crystal; method; remark; result
CH₃CH₂CH₂(ads) → CH₃CHCH₂(ads) + H(ads) on Si-terminated C54-phase TiSi₂(111); RPBE//rev-vdW-DF2; -; Ea from the adsorbed reactant 1.35 eV
O on S's site beside O on S's site in the same plane in free-standing monolayer 2H-MoS2; r2SCAN+rVV10; "a lower bound, as the guest's own compounds aren't counted; not checked against measurements"; "neutral defect formation energy (Mo-rich, O from O₂ gas) -5.43 eV; neutral defect formation energy (S-rich, O from O₂ gas) -2.66 eV"